Simulation summary

Y6C2PTe3 (C2/m); r2SCAN meta-GGA; dip position in the reflection spectrum 430 nm; minimum reflectance of the dip 30 %
Y5Ir4Au (P4/mmm); r2SCAN meta-GGA; dip position in the reflection spectrum 490 nm; minimum reflectance of the dip 32 %
BaRh2Sn (Pmmn); r2SCAN meta-GGA; dip position in the reflection spectrum 520 nm; minimum reflectance of the dip 47 %
Sc2InAl2 (P4/mbm); r2SCAN meta-GGA; dip position in the reflection spectrum 550 nm; minimum reflectance of the dip 51 %
V6Au (R-3); r2SCAN meta-GGA; dip position in the reflection spectrum 440 nm; minimum reflectance of the dip 55 %
CaPdBN (P4/nmm); r2SCAN meta-GGA; dip position in the reflection spectrum 510 nm; minimum reflectance of the dip 30 %
MgIrZnSi (P-6m2); r2SCAN meta-GGA; dip position in the reflection spectrum 470 nm; minimum reflectance of the dip 43 %
Ti2MnFeIr2Al2 (P-4m2); r2SCAN meta-GGA; dip position in the reflection spectrum 490 nm; minimum reflectance of the dip 44 %